Q: What does HSE give for Mn6S3SeTe2 (Cm) (on the lattice of Zn6S3SeTe2) (remark: doubtful: the cells may differ in a second way, such as a distortion that only some of them made, so their differences needn't come from the stated change)?
A: The largest atomic spin magnetic moment is 4.489 μB.

Task: estimate the GGA-PBEsol result for Mo2WIn3O12 (C2/m).
Answer: largest atomic spin magnetic moment 0.573 μB